First-principles data

LDA run on polar orthorhombic (Pca21) HfO2 with Pr on 18.8% of the cation sites and compensating vacancies on 4.69% of the O sites, stress-free, one quasi-random Hf26Pr6O61 cell (remark: not checked against measurements; the polar phase is strongly distorted) finished: lattice constant a = 5.218 angstrom, cell length b = 5.079 angstrom, cell length c = 5.122 angstrom
LDA run on AlN in the flat-layer P6_3/mmc-type hexagonal structure (planarity imposed), 8.33% of cation sites occupied by Y, in-plane lattice fixed to that of wurtzite (0001) at 0% biaxial strain, one Al44Y4N48 special quasirandom structure (remark: not checked against measurements) finished: lattice constant a = 3.149 angstrom, cell length c = 4.454 angstrom
r2SCAN+rVV10 run on CaTiO3 (perovskite, 8 f.u. cell, 6 Ba in place of Ca, 6 Hf in place of Ti), one SQS supercell relaxed to zero stress, P1 symmetry, pseudocubic a ≤ b ≤ c (remark: not checked against measurements) finished: a = 4.083 angstrom, unit-cell dimension b = 4.088 angstrom, unit-cell dimension c = 4.116 angstrom, volume per f.u. = 68.71 Å³
r2SCAN run on layered hexagonal (held flat) AlN with Y on 33.3% of the cation sites, clamped to the wurtzite phase's (0001) plane at -3% biaxial strain, one quasi-random Al32Y16N48 cell (remark: not checked against measurements) finished: lattice constant a = 3.250 angstrom, cell length c = 5.764 angstrom
r2SCAN+rVV10 run on rock salt ZnO with Zr on 4.17% of the cation sites and compensating vacancies on 4.17% of the cation sites, stress-free, one quasi-random Zn44Zr2O48 cell (remark: not checked against measurements) finished: lattice constant a = 4.264 angstrom
r2SCAN+rVV10 run on Ga/La co-substituted AlN in the layered hexagonal phase, kept flat, with cation-site fractions of 16.7% and 16.7%, respectively, fully relaxed Al32Ga8La8N48 supercell, one special quasi-random structure (remark: not checked against measurements) finished: lattice constant a = 3.452 angstrom, cell length c = 4.544 angstrom
PBEsol run on polar orthorhombic (Pca21) HfO2 with Nd on 6.25% of the cation sites and compensating vacancies on 1.56% of the O sites, (001) film at 0% biaxial strain, one quasi-random Hf30Nd2O63 cell (remark: not checked against measurements) finished: lattice constant a = 5.254 angstrom, cell length b = 5.041 angstrom, cell length c = 5.081 angstrom
r2SCAN+rVV10 run on TiO2 in the anatase structure with 1 interstitial Zn accompanying 1 Zn-for-Ti substitution per 16 formula units, lowest-energy ordering found, stress-free Pmm2 structure, ideal anatase setting with a ≤ b (remark: not checked against measurements; functionals give different space groups) finished: a = 3.797 angstrom, unit-cell dimension b = 3.828 angstrom, unit-cell dimension c = 9.505 angstrom, volume per f.u. = 34.54 Å³